Simulation summary

Within r2SCAN meta-GGA, InRu₂Y₆ (space group Immm, No. 71) is found to have an average Bader volume per Y atom of 20.8 Å3, an average Bader volume per Ru atom of 33.6 Å3 and an average Bader volume per In atom of 43.8 Å3.

Within r2SCAN+rVV10, AsBa₆P₂S (space group P2₁/c, No. 14) is found to have an average Bader volume per Ba atom of 34.2 Å3, an average Bader volume per As atom of 45.4 Å3, an average Bader volume per P atom of 48.1 Å3 and an average Bader volume per S atom of 36.2 Å3.

AlBO₄Sn (space group Pnma, No. 62) was studied in r2SCAN meta-GGA, where its average Bader volume per Al atom equals 3.2 Å3, its average Bader volume per Sn atom equals 21.9 Å3, its average Bader volume per B atom equals 1.6 Å3 and its average Bader volume per O atom equals 13.2 Å3.

In₄LiMnSe₈ (space group R3m, No. 160) was studied in r2SCAN+rVV10, where its average Bader volume per Li atom equals 3.8 Å3, its average Bader volume per Mn atom equals 11.7 Å3, its average Bader volume per In atom equals 17.9 Å3 and its average Bader volume per Se atom equals 32.6 Å3.